Relaxed structures from a DFT study of an adlayer of Me-amd on Al/Cu-terminated η2-CuAl(001) (axes b < c < a)

They can include metastable forms and reference structures, such as a clean host or a free molecule. Learned potentials proposed many of the starting structures, and made any amorphous part.

A slab (Al72C4Cu66H9N2), relaxed in rev-vdW-DF2 with the first 96 atoms held:
153
Lattice="12.7364 0 0 -3.9308 11.6078 0 0 0 30" pbc="T T F"
Al 2.988 1.012 6
Al 9.356 1.012 6
Cu 0.957 2.48 6.026
Cu 7.325 2.48 6.026
Al 1.677 4.881 6
Al 8.045 4.881 6
Cu -0.354 6.35 6.026
Cu 6.015 6.35 6.026
Al 0.367 8.75 6
Al 6.735 8.75 6
Cu -1.664 10.219 6.026
Cu 4.704 10.219 6.026
Al 0.236 0.08 6.053
Al 6.604 0.08 6.053
Al -1.074 3.949 6.053
Al 5.294 3.949 6.053
Al -2.385 7.819 6.053
Al 3.984 7.819 6.053
Cu 3.058 3.192 7.314
Cu 9.426 3.192 7.314
Cu 1.748 7.061 7.314
Cu 8.116 7.061 7.314
Cu 0.438 10.931 7.314
Cu 6.806 10.931 7.314
Cu 5.284 1.789 7.399
Cu 11.652 1.789 7.399
Cu 3.973 5.659 7.399
Cu 10.341 5.659 7.399
Cu 2.663 9.528 7.399
Cu 9.031 9.528 7.399
Al 0.909 2.464 8.638
Al 7.277 2.464 8.638
Al -0.401 6.334 8.638
Al 5.967 6.334 8.638
Al -1.711 10.203 8.638
Al 4.657 10.203 8.638
Al 3.487 1.181 8.86
Al 9.855 1.181 8.86
Al 2.177 5.05 8.86
Al 8.545 5.05 8.86
Al 0.866 8.919 8.86
Al 7.235 8.919 8.86
Al 4.754 3.767 9.083
Al 11.123 3.767 9.083
Al 3.444 7.636 9.083
Al 9.812 7.636 9.083
Al 2.134 11.505 9.083
Al 8.502 11.505 9.083
Cu 1.69 0.572 10.321
Cu 8.059 0.572 10.321
Cu 0.38 4.442 10.321
Cu 6.748 4.442 10.321
Cu -0.93 8.311 10.321
Cu 5.438 8.311 10.321
Cu 2.605 3.039 10.406
Cu 8.974 3.039 10.406
Cu 1.295 6.908 10.406
Cu 7.663 6.908 10.406
Cu -0.015 10.777 10.406
Cu 6.353 10.777 10.406
Al 3.986 1.35 11.72
Al 10.354 1.35 11.72
Al 0.37 2.282 11.668
Al 6.738 2.282 11.668
Cu 4.707 3.75 11.694
Cu 11.075 3.75 11.694
Al 2.676 5.219 11.72
Al 9.044 5.219 11.72
Al -0.941 6.151 11.668
Al 5.427 6.151 11.668
Cu 3.397 7.62 11.694
Cu 9.765 7.62 11.694
Al 1.366 9.088 11.72
Al 7.734 9.088 11.72
Al -2.251 10.02 11.668
Al 4.117 10.02 11.668
Cu 2.086 11.489 11.694
Cu 8.455 11.489 11.694
Cu 1.75 0.593 12.982
Cu 8.119 0.593 12.982
Cu 0.44 4.462 12.982
Cu 6.808 4.462 12.982
Cu -0.87 8.331 12.982
Cu 5.498 8.331 12.982
Cu 2.666 3.059 13.067
Cu 9.034 3.059 13.067
Cu 1.355 6.928 13.067
Cu 7.723 6.928 13.067
Cu 0.045 10.798 13.067
Cu 6.413 10.798 13.067
Al 4.659 3.734 14.305
Al 11.028 3.734 14.305
Al 3.349 7.604 14.305
Al 9.717 7.604 14.305
Al 2.039 11.473 14.305
Al 8.407 11.473 14.305
Al 0.85 2.44 14.543
Al 7.214 2.435 14.54
Al -0.459 6.313 14.545
Al 4.598 10.172 14.54
Al 5.942 6.341 14.584
Al -1.769 10.186 14.551
Al 8.516 5.012 14.747
Al 3.441 1.166 14.755
Al 9.795 1.161 14.777
Al 2.118 5.029 14.76
Al 0.804 8.895 14.777
Al 7.179 8.933 14.753
Cu 4.131 5.677 16.042
Cu 11.808 1.836 16.079
Cu 5.426 1.894 16.095
Cu 6.311 4.309 16.083
Cu 10.499 5.715 16.08
Cu 2.818 9.579 16.07
Cu 9.187 9.567 16.084
Cu 1.228 0.425 16.177
Cu 7.59 0.416 16.159
Cu -0.076 4.278 16.166
Cu 4.974 8.114 16.178
Cu -1.404 8.153 16.185
Al 10.359 3.506 17.148
Al 8.981 7.34 17.148
Al 2.704 7.37 17.146
Al 7.73 11.223 17.143
Al 1.379 11.266 17.129
Cu 9.694 1.121 17.294
Cu 3.36 1.174 17.255
Al 7.683 2.616 17.302
Al 1.435 2.652 17.271
Cu 2.052 5.005 17.271
Cu 8.373 4.986 17.255
Al 0.042 6.475 17.304
Cu 7.052 8.813 17.255
Cu 0.715 8.872 17.294
Al 5.079 10.329 17.291
Al -1.273 10.37 17.311
Al 4.229 3.65 17.52
Al 6.207 6.341 17.558
N 4.834 3.85 19.364
N 5.628 6.068 19.39
H 4.125 1.88 19.512
H 5.853 8.145 19.561
C 5.29 4.93 20.017
C 4.578 2.643 20.164
C 5.836 7.265 20.222
H 5.508 2.21 20.571
H 6.798 7.248 20.761
H 5.017 7.409 20.944
H 3.875 2.829 20.991
C 5.428 4.845 21.52
H 5.897 3.895 21.806
H 6.035 5.656 21.927
H 4.44 4.876 22.007

A slab (Al72C4Cu66H9N2), relaxed in rev-vdW-DF2 with the first 96 atoms held:
153
Lattice="12.7364 0 0 -3.9308 11.6078 0 0 0 30" pbc="T T F"
Al 2.988 1.012 6
Al 9.356 1.012 6
Cu 0.957 2.48 6.026
Cu 7.325 2.48 6.026
Al 1.677 4.881 6
Al 8.045 4.881 6
Cu -0.354 6.35 6.026
Cu 6.015 6.35 6.026
Al 0.367 8.75 6
Al 6.735 8.75 6
Cu -1.664 10.219 6.026
Cu 4.704 10.219 6.026
Al 0.236 0.08 6.053
Al 6.604 0.08 6.053
Al -1.074 3.949 6.053
Al 5.294 3.949 6.053
Al -2.385 7.819 6.053
Al 3.984 7.819 6.053
Cu 3.058 3.192 7.314
Cu 9.426 3.192 7.314
Cu 1.748 7.061 7.314
Cu 8.116 7.061 7.314
Cu 0.438 10.931 7.314
Cu 6.806 10.931 7.314
Cu 5.284 1.789 7.399
Cu 11.652 1.789 7.399
Cu 3.973 5.659 7.399
Cu 10.341 5.659 7.399
Cu 2.663 9.528 7.399
Cu 9.031 9.528 7.399
Al 0.909 2.464 8.638
Al 7.277 2.464 8.638
Al -0.401 6.334 8.638
Al 5.967 6.334 8.638
Al -1.711 10.203 8.638
Al 4.657 10.203 8.638
Al 3.487 1.181 8.86
Al 9.855 1.181 8.86
Al 2.177 5.05 8.86
Al 8.545 5.05 8.86
Al 0.866 8.919 8.86
Al 7.235 8.919 8.86
Al 4.754 3.767 9.083
Al 11.123 3.767 9.083
Al 3.444 7.636 9.083
Al 9.812 7.636 9.083
Al 2.134 11.505 9.083
Al 8.502 11.505 9.083
Cu 1.69 0.572 10.321
Cu 8.059 0.572 10.321
Cu 0.38 4.442 10.321
Cu 6.748 4.442 10.321
Cu -0.93 8.311 10.321
Cu 5.438 8.311 10.321
Cu 2.605 3.039 10.406
Cu 8.974 3.039 10.406
Cu 1.295 6.908 10.406
Cu 7.663 6.908 10.406
Cu -0.015 10.777 10.406
Cu 6.353 10.777 10.406
Al 3.986 1.35 11.72
Al 10.354 1.35 11.72
Al 0.37 2.282 11.668
Al 6.738 2.282 11.668
Cu 4.707 3.75 11.694
Cu 11.075 3.75 11.694
Al 2.676 5.219 11.72
Al 9.044 5.219 11.72
Al -0.941 6.151 11.668
Al 5.427 6.151 11.668
Cu 3.397 7.62 11.694
Cu 9.765 7.62 11.694
Al 1.366 9.088 11.72
Al 7.734 9.088 11.72
Al -2.251 10.02 11.668
Al 4.117 10.02 11.668
Cu 2.086 11.489 11.694
Cu 8.455 11.489 11.694
Cu 1.75 0.593 12.982
Cu 8.119 0.593 12.982
Cu 0.44 4.462 12.982
Cu 6.808 4.462 12.982
Cu -0.87 8.331 12.982
Cu 5.498 8.331 12.982
Cu 2.666 3.059 13.067
Cu 9.034 3.059 13.067
Cu 1.355 6.928 13.067
Cu 7.723 6.928 13.067
Cu 0.045 10.798 13.067
Cu 6.413 10.798 13.067
Al 4.659 3.734 14.305
Al 11.028 3.734 14.305
Al 3.349 7.604 14.305
Al 9.717 7.604 14.305
Al 2.039 11.473 14.305
Al 8.407 11.473 14.305
Al 7.219 2.443 14.546
Al -0.458 6.303 14.543
Al -1.774 10.173 14.54
Al 4.598 10.179 14.543
Al 0.885 2.473 14.585
Al 5.909 6.317 14.551
Al 3.457 1.141 14.75
Al 9.797 1.159 14.757
Al 8.482 5.025 14.777
Al 2.123 5.064 14.751
Al 0.806 8.899 14.777
Al 7.188 8.905 14.758
Cu 11.809 1.809 16.04
Cu 1.252 0.44 16.084
Cu 5.44 1.845 16.081
Cu 4.129 5.699 16.084
Cu 10.496 5.709 16.069
Cu 2.818 9.575 16.079
Cu 9.175 9.633 16.095
Cu 7.599 0.408 16.167
Cu -0.084 4.245 16.18
Cu 6.273 4.284 16.184
Cu -1.399 8.153 16.16
Cu 4.975 8.164 16.177
Al 3.923 3.471 17.146
Al 10.38 3.502 17.143
Al 2.671 7.354 17.142
Al 9.055 7.395 17.125
Al 1.366 11.245 17.147
Cu 1.995 4.946 17.25
Cu 3.312 1.119 17.261
Cu 9.725 1.138 17.264
Al 7.716 2.606 17.306
Cu 8.392 5.002 17.295
Al 0.018 6.457 17.297
Al 6.404 6.502 17.312
Cu 0.703 8.858 17.294
Cu 7.108 8.914 17.261
Al -1.308 10.356 17.304
Al 5.182 10.391 17.273
Al 7.973 11.389 17.51
Al 1.148 2.47 17.563
N 12.457 0.027 19.36
N 0.53 2.24 19.392
H 8.318 9.555 19.499
H 1.296 4.184 19.592
C 0.05 1.152 20.015
C 0.805 3.425 20.219
C 8.299 10.427 20.17
H -0.12 3.881 20.611
H 7.314 10.428 20.668
H 9.088 10.284 20.924
H 1.48 3.2 21.06
C -0.119 1.206 21.516
H -0.528 2.176 21.822
H 11.946 0.426 21.881
H 0.852 1.089 22.024

A slab (Al72C8Cu66H18N4), relaxed in rev-vdW-DF2 with the first 96 atoms held:
168
Lattice="12.7364 0 0 -3.9308 11.6078 0 0 0 30" pbc="T T F"
Al 2.988 1.012 6
Al 9.356 1.012 6
Cu 0.957 2.48 6.026
Cu 7.325 2.48 6.026
Al 1.677 4.881 6
Al 8.045 4.881 6
Cu -0.354 6.35 6.026
Cu 6.015 6.35 6.026
Al 0.367 8.75 6
Al 6.735 8.75 6
Cu -1.664 10.219 6.026
Cu 4.704 10.219 6.026
Al 0.236 0.08 6.053
Al 6.604 0.08 6.053
Al -1.074 3.949 6.053
Al 5.294 3.949 6.053
Al -2.385 7.819 6.053
Al 3.984 7.819 6.053
Cu 3.058 3.192 7.314
Cu 9.426 3.192 7.314
Cu 1.748 7.061 7.314
Cu 8.116 7.061 7.314
Cu 0.438 10.931 7.314
Cu 6.806 10.931 7.314
Cu 5.284 1.789 7.399
Cu 11.652 1.789 7.399
Cu 3.973 5.659 7.399
Cu 10.341 5.659 7.399
Cu 2.663 9.528 7.399
Cu 9.031 9.528 7.399
Al 0.909 2.464 8.638
Al 7.277 2.464 8.638
Al -0.401 6.334 8.638
Al 5.967 6.334 8.638
Al -1.711 10.203 8.638
Al 4.657 10.203 8.638
Al 3.487 1.181 8.86
Al 9.855 1.181 8.86
Al 2.177 5.05 8.86
Al 8.545 5.05 8.86
Al 0.866 8.919 8.86
Al 7.235 8.919 8.86
Al 4.754 3.767 9.083
Al 11.123 3.767 9.083
Al 3.444 7.636 9.083
Al 9.812 7.636 9.083
Al 2.134 11.505 9.083
Al 8.502 11.505 9.083
Cu 1.69 0.572 10.321
Cu 8.059 0.572 10.321
Cu 0.38 4.442 10.321
Cu 6.748 4.442 10.321
Cu -0.93 8.311 10.321
Cu 5.438 8.311 10.321
Cu 2.605 3.039 10.406
Cu 8.974 3.039 10.406
Cu 1.295 6.908 10.406
Cu 7.663 6.908 10.406
Cu -0.015 10.777 10.406
Cu 6.353 10.777 10.406
Al 3.986 1.35 11.72
Al 10.354 1.35 11.72
Al 0.37 2.282 11.668
Al 6.738 2.282 11.668
Cu 4.707 3.75 11.694
Cu 11.075 3.75 11.694
Al 2.676 5.219 11.72
Al 9.044 5.219 11.72
Al -0.941 6.151 11.668
Al 5.427 6.151 11.668
Cu 3.397 7.62 11.694
Cu 9.765 7.62 11.694
Al 1.366 9.088 11.72
Al 7.734 9.088 11.72
Al -2.251 10.02 11.668
Al 4.117 10.02 11.668
Cu 2.086 11.489 11.694
Cu 8.455 11.489 11.694
Cu 1.75 0.593 12.982
Cu 8.119 0.593 12.982
Cu 0.44 4.462 12.982
Cu 6.808 4.462 12.982
Cu -0.87 8.331 12.982
Cu 5.498 8.331 12.982
Cu 2.666 3.059 13.067
Cu 9.034 3.059 13.067
Cu 1.355 6.928 13.067
Cu 7.723 6.928 13.067
Cu 0.045 10.798 13.067
Cu 6.413 10.798 13.067
Al 4.659 3.734 14.305
Al 11.028 3.734 14.305
Al 3.349 7.604 14.305
Al 9.717 7.604 14.305
Al 2.039 11.473 14.305
Al 8.407 11.473 14.305
Al 7.215 2.44 14.535
Al -1.775 10.161 14.534
Al 4.596 10.183 14.546
Al 0.873 2.468 14.574
Al -0.418 6.324 14.591
Al 5.907 6.319 14.552
Al 3.46 1.145 14.742
Al 9.813 1.166 14.748
Al 2.144 5.038 14.735
Al 8.487 5.022 14.752
Al 0.81 8.932 14.754
Al 7.188 8.901 14.756
Cu 10.493 5.685 16.028
Cu 1.261 0.439 16.065
Cu 5.449 1.838 16.075
Cu 11.808 1.863 16.077
Cu -0.068 4.271 16.13
Cu 4.125 5.707 16.082
Cu 2.82 9.56 16.081
Cu 9.172 9.635 16.086
Cu 7.616 0.422 16.169
Cu 6.274 4.284 16.174
Cu -1.388 8.117 16.165
Cu 4.969 8.172 16.19
Al 3.916 3.469 17.124
Al 2.593 7.312 17.134
Al 9.076 7.397 17.117
Al 1.374 11.222 17.141
Cu 3.332 1.1 17.241
Cu 9.767 1.192 17.248
Al 7.82 2.657 17.242
Cu 1.977 4.94 17.233
Cu 8.401 5.03 17.25
Al 6.407 6.506 17.307
Cu 0.685 8.811 17.256
Cu 7.114 8.92 17.258
Al -1.303 10.334 17.28
Al 5.213 10.429 17.259
Al 1.158 2.483 17.521
Al 10.587 3.651 17.486
Al 7.998 11.415 17.511
Al -0.174 6.324 17.562
N 0.803 2.107 19.399
N 10.915 4.009 19.379
N -0.842 6.155 19.391
N 8.637 11.566 19.361
H 10.493 1.972 19.631
H 0.174 7.974 19.629
H 7.657 9.72 19.551
H 1.247 4.137 19.662
C 0.468 0.953 19.998
C -1.5 5.154 19.999
C 10.429 2.903 20.216
C -0.512 7.333 20.204
C 8.315 10.369 20.15
C 1.276 3.206 20.252
H -1.4 7.947 20.436
H 9.213 9.775 20.396
H 9.371 3.026 20.509
H 2.32 3.068 20.584
H 11.04 2.773 21.124
H 0.634 3.347 21.136
H -0.007 7.061 21.146
H 7.781 10.615 21.083
C 10.829 5.343 21.444
C 0.838 0.746 21.45
H 10.502 6.376 21.617
H -2.713 11.336 21.602
H 10.007 4.679 21.722
H 1.611 1.446 21.778
H -0.037 0.867 22.11
H -1.065 5.151 22.13

A slab (Al72C8Cu66H18N4), relaxed in rev-vdW-DF2 with the first 96 atoms held:
168
Lattice="12.7364 0 0 -3.9308 11.6078 0 0 0 30" pbc="T T F"
Al 2.988 1.012 6
Al 9.356 1.012 6
Cu 0.957 2.48 6.026
Cu 7.325 2.48 6.026
Al 1.677 4.881 6
Al 8.045 4.881 6
Cu -0.354 6.35 6.026
Cu 6.015 6.35 6.026
Al 0.367 8.75 6
Al 6.735 8.75 6
Cu -1.664 10.219 6.026
Cu 4.704 10.219 6.026
Al 0.236 0.08 6.053
Al 6.604 0.08 6.053
Al -1.074 3.949 6.053
Al 5.294 3.949 6.053
Al -2.385 7.819 6.053
Al 3.984 7.819 6.053
Cu 3.058 3.192 7.314
Cu 9.426 3.192 7.314
Cu 1.748 7.061 7.314
Cu 8.116 7.061 7.314
Cu 0.438 10.931 7.314
Cu 6.806 10.931 7.314
Cu 5.284 1.789 7.399
Cu 11.652 1.789 7.399
Cu 3.973 5.659 7.399
Cu 10.341 5.659 7.399
Cu 2.663 9.528 7.399
Cu 9.031 9.528 7.399
Al 0.909 2.464 8.638
Al 7.277 2.464 8.638
Al -0.401 6.334 8.638
Al 5.967 6.334 8.638
Al -1.711 10.203 8.638
Al 4.657 10.203 8.638
Al 3.487 1.181 8.86
Al 9.855 1.181 8.86
Al 2.177 5.05 8.86
Al 8.545 5.05 8.86
Al 0.866 8.919 8.86
Al 7.235 8.919 8.86
Al 4.754 3.767 9.083
Al 11.123 3.767 9.083
Al 3.444 7.636 9.083
Al 9.812 7.636 9.083
Al 2.134 11.505 9.083
Al 8.502 11.505 9.083
Cu 1.69 0.572 10.321
Cu 8.059 0.572 10.321
Cu 0.38 4.442 10.321
Cu 6.748 4.442 10.321
Cu -0.93 8.311 10.321
Cu 5.438 8.311 10.321
Cu 2.605 3.039 10.406
Cu 8.974 3.039 10.406
Cu 1.295 6.908 10.406
Cu 7.663 6.908 10.406
Cu -0.015 10.777 10.406
Cu 6.353 10.777 10.406
Al 3.986 1.35 11.72
Al 10.354 1.35 11.72
Al 0.37 2.282 11.668
Al 6.738 2.282 11.668
Cu 4.707 3.75 11.694
Cu 11.075 3.75 11.694
Al 2.676 5.219 11.72
Al 9.044 5.219 11.72
Al -0.941 6.151 11.668
Al 5.427 6.151 11.668
Cu 3.397 7.62 11.694
Cu 9.765 7.62 11.694
Al 1.366 9.088 11.72
Al 7.734 9.088 11.72
Al -2.251 10.02 11.668
Al 4.117 10.02 11.668
Cu 2.086 11.489 11.694
Cu 8.455 11.489 11.694
Cu 1.75 0.593 12.982
Cu 8.119 0.593 12.982
Cu 0.44 4.462 12.982
Cu 6.808 4.462 12.982
Cu -0.87 8.331 12.982
Cu 5.498 8.331 12.982
Cu 2.666 3.059 13.067
Cu 9.034 3.059 13.067
Cu 1.355 6.928 13.067
Cu 7.723 6.928 13.067
Cu 0.045 10.798 13.067
Cu 6.413 10.798 13.067
Al 4.659 3.734 14.305
Al 11.028 3.734 14.305
Al 3.349 7.604 14.305
Al 9.717 7.604 14.305
Al 2.039 11.473 14.305
Al 8.407 11.473 14.305
Al 0.856 2.439 14.546
Al 7.202 2.457 14.534
Al -0.47 6.313 14.538
Al -1.77 10.177 14.548
Al 5.949 6.332 14.593
Al 4.629 10.179 14.573
Al 9.812 1.191 14.742
Al 2.114 5.039 14.749
Al 0.822 8.902 14.749
Al 7.201 8.909 14.736
Al 3.44 1.164 14.756
Al 8.509 5.008 14.753
Cu 4.109 5.73 16.026
Cu 7.635 0.415 16.066
Cu 5.462 1.79 16.087
Cu 11.815 1.842 16.078
Cu 10.484 5.734 16.083
Cu 4.979 8.175 16.13
Cu 2.83 9.562 16.076
Cu 9.182 9.581 16.079
Cu 1.238 0.393 16.186
Cu -0.087 4.285 16.169
Cu 6.267 4.315 16.164
Cu -1.383 8.153 16.178
Al 4.026 3.507 17.117
Al 10.336 3.525 17.135
Al 8.947 7.38 17.139
Al 7.659 11.224 17.126
Cu 9.682 1.143 17.241
Cu 2.052 4.981 17.248
Al 0.146 6.509 17.246
Cu 0.799 8.855 17.248
Cu 7.012 8.88 17.236
Cu 3.393 1.103 17.257
Al 1.369 2.595 17.302
Al 7.68 2.605 17.282
Cu 8.332 5.029 17.253
Al -1.137 10.355 17.26
Al 2.948 7.402 17.485
Al 4.865 10.336 17.522
Al 1.676 11.267 17.51
Al 6.142 6.478 17.562
N 5.504 6.197 19.389
N 3.424 7.311 19.378
N 4.352 10.417 19.398
N 2.274 11.532 19.361
H 4.299 0.779 19.558
H 7.412 5.36 19.625
H 1.854 8.675 19.631
H 5.932 9.068 19.668
C 4.373 6.593 19.997
C 3.387 11.133 19.996
C 5.22 0.676 20.151
C 6.478 5.456 20.2
C 2.367 7.896 20.216
C 5.395 9.832 20.253
H 5.564 1.699 20.387
H 6.141 4.428 20.428
H 1.601 7.156 20.509
H 6.145 10.576 20.577
H 4.956 0.161 21.089
H 6.715 5.973 21.143
H 2.775 8.369 21.124
H 4.971 9.341 21.143
C 4.162 6.191 21.441
C 3.563 11.531 21.446
H 7.156 0.956 21.599
H 4.524 5.17 21.61
H 3.106 6.225 21.719
H 4.607 11.469 21.76
H 4.719 6.85 22.128
H 2.964 10.892 22.115

A slab (Al72C8Cu66H18N4), relaxed in rev-vdW-DF2 with the first 96 atoms held:
168
Lattice="12.7364 0 0 -3.9308 11.6078 0 0 0 30" pbc="T T F"
Al 2.988 1.012 6
Al 9.356 1.012 6
Cu 0.957 2.48 6.026
Cu 7.325 2.48 6.026
Al 1.677 4.881 6
Al 8.045 4.881 6
Cu -0.354 6.35 6.026
Cu 6.015 6.35 6.026
Al 0.367 8.75 6
Al 6.735 8.75 6
Cu -1.664 10.219 6.026
Cu 4.704 10.219 6.026
Al 0.236 0.08 6.053
Al 6.604 0.08 6.053
Al -1.074 3.949 6.053
Al 5.294 3.949 6.053
Al -2.385 7.819 6.053
Al 3.984 7.819 6.053
Cu 3.058 3.192 7.314
Cu 9.426 3.192 7.314
Cu 1.748 7.061 7.314
Cu 8.116 7.061 7.314
Cu 0.438 10.931 7.314
Cu 6.806 10.931 7.314
Cu 5.284 1.789 7.399
Cu 11.652 1.789 7.399
Cu 3.973 5.659 7.399
Cu 10.341 5.659 7.399
Cu 2.663 9.528 7.399
Cu 9.031 9.528 7.399
Al 0.909 2.464 8.638
Al 7.277 2.464 8.638
Al -0.401 6.334 8.638
Al 5.967 6.334 8.638
Al -1.711 10.203 8.638
Al 4.657 10.203 8.638
Al 3.487 1.181 8.86
Al 9.855 1.181 8.86
Al 2.177 5.05 8.86
Al 8.545 5.05 8.86
Al 0.866 8.919 8.86
Al 7.235 8.919 8.86
Al 4.754 3.767 9.083
Al 11.123 3.767 9.083
Al 3.444 7.636 9.083
Al 9.812 7.636 9.083
Al 2.134 11.505 9.083
Al 8.502 11.505 9.083
Cu 1.69 0.572 10.321
Cu 8.059 0.572 10.321
Cu 0.38 4.442 10.321
Cu 6.748 4.442 10.321
Cu -0.93 8.311 10.321
Cu 5.438 8.311 10.321
Cu 2.605 3.039 10.406
Cu 8.974 3.039 10.406
Cu 1.295 6.908 10.406
Cu 7.663 6.908 10.406
Cu -0.015 10.777 10.406
Cu 6.353 10.777 10.406
Al 3.986 1.35 11.72
Al 10.354 1.35 11.72
Al 0.37 2.282 11.668
Al 6.738 2.282 11.668
Cu 4.707 3.75 11.694
Cu 11.075 3.75 11.694
Al 2.676 5.219 11.72
Al 9.044 5.219 11.72
Al -0.941 6.151 11.668
Al 5.427 6.151 11.668
Cu 3.397 7.62 11.694
Cu 9.765 7.62 11.694
Al 1.366 9.088 11.72
Al 7.734 9.088 11.72
Al -2.251 10.02 11.668
Al 4.117 10.02 11.668
Cu 2.086 11.489 11.694
Cu 8.455 11.489 11.694
Cu 1.75 0.593 12.982
Cu 8.119 0.593 12.982
Cu 0.44 4.462 12.982
Cu 6.808 4.462 12.982
Cu -0.87 8.331 12.982
Cu 5.498 8.331 12.982
Cu 2.666 3.059 13.067
Cu 9.034 3.059 13.067
Cu 1.355 6.928 13.067
Cu 7.723 6.928 13.067
Cu 0.045 10.798 13.067
Cu 6.413 10.798 13.067
Al 4.659 3.734 14.305
Al 11.028 3.734 14.305
Al 3.349 7.604 14.305
Al 9.717 7.604 14.305
Al 2.039 11.473 14.305
Al 8.407 11.473 14.305
Al 0.846 2.435 14.541
Al -0.461 6.298 14.542
Al 5.899 6.316 14.536
Al 4.592 10.189 14.54
Al 7.261 2.446 14.588
Al -1.739 10.212 14.582
Al 3.43 1.197 14.738
Al 8.51 5.065 14.734
Al 0.836 8.883 14.746
Al 9.82 1.132 14.751
Al 2.132 5.032 14.76
Al 7.176 8.9 14.759
Cu 5.421 1.855 16.041
Cu 9.186 9.554 16.041
Cu 11.8 1.853 16.075
Cu 6.329 4.294 16.089
Cu 4.155 5.662 16.096
Cu 10.491 5.757 16.097
Cu -1.36 8.176 16.084
Cu 2.822 9.585 16.071
Cu 1.229 0.387 16.182
Cu 7.566 0.444 16.192
Cu -0.08 4.274 16.173
Cu 4.984 8.148 16.156
Al 10.296 3.514 17.124
Al 2.698 7.366 17.122
Al 1.328 11.227 17.143
Al 7.74 11.256 17.134
Cu 3.338 1.079 17.233
Cu 9.656 1.162 17.248
Al 1.446 2.617 17.248
Cu 8.402 5.041 17.232
Cu 2.071 4.972 17.26
Al 0.035 6.475 17.293
Al 6.474 6.502 17.267
Cu 0.708 8.857 17.256
Cu 7.104 8.875 17.269
Al 5.089 10.359 17.287
Al 7.488 2.629 17.549
Al 4.257 3.514 17.489
Al 9.282 7.515 17.503
Al -1.458 10.22 17.543
N 4.843 3.65 19.348
N 6.852 2.417 19.38
N 9.887 7.727 19.353
N -2.054 9.946 19.376
H 2.091 0.415 19.537
H 3.414 5.174 19.492
H 9.19 5.754 19.498
H 8.652 1.359 19.582
C 5.794 2.963 20
C -2.397 8.809 20.004
C 7.788 1.64 20.204
C 3.924 4.462 20.159
C 9.634 6.521 20.152
C -1.858 11.146 20.203
H 7.339 0.699 20.569
H 3.137 3.86 20.646
H 10.565 6.094 20.566
H -0.897 11.137 20.748
H 4.459 5.048 20.924
H -2.681 11.289 20.921
H 8.925 6.705 20.977
H 8.168 2.215 21.064
C 5.678 2.79 21.498
C -2.264 8.727 21.508
H 5.945 1.766 21.787
H -1.785 7.783 21.796
H 4.665 2.991 21.856
H -1.669 9.546 21.917
H 6.37 3.465 22.029
H 9.481 8.746 21.991
